GGA-PBEsol gives ordered Hf$_{0.25}$Zr$_{0.75}$ (P$\bar{6}$m2) a density of electronic states g(E) within roughly 0.2 eV on either side of the Fermi level of 0.977 states/eV per atom and an avg. Fermi velocity v$_F$ of 3.068 10⁵ m/s.